First-principles data

DFT (PBEsol) gives ilmenite-type zinc tin trioxide (uniaxial [0001] strain of +1%, laterally clamped) an effective mass of electrons of 0.18 m_0.
mBEEF predicts that Fe5Ge (#164) (remark: doubtful: it includes the strain energy of another functional's geometry) has an E_form of -0.12 eV per atom.
HSE06+D3(BJ) predicts that Sn4SSe6Te (#156) (+1.5% [11-20] uniaxial strain) has an average DOS within approximately ±0.4 eV of the Fermi level of 0.101 states/eV per atom.
MACE-MPA-0 (machine-learned potential) gives Ti4CoPt (#123) an E_form of -0.49 eV per atom.
r²SCAN+D3(BJ) gives Ti2SiPTe2 (#115) a single-crystal elastic constant C33 of 56.34 GPa, a single-crystal elastic constant C44 of 21.87 GPa and a Poisson's ratio (Voigt–Reuss–Hill average) of 0.215.
MACE-MPA-0 (machine-learned potential) predicts that Na2WBr6 (#225) (remark: without LO-TO splitting) has a highest Γ-point phonon frequency of 199 cm-1.
PBEsol+DMFT predicts that Cr4Al3 (I4/mmm) (+1.6% biaxial strain in the (001) plane, other dimensions held) has a calculated band gap of 0.00 eV.
r²SCAN+D3(BJ) gives C2ZnN2 (#122) (with the lattice vectors of C2HgN2) an effective mass of electrons of 3.59 m_0.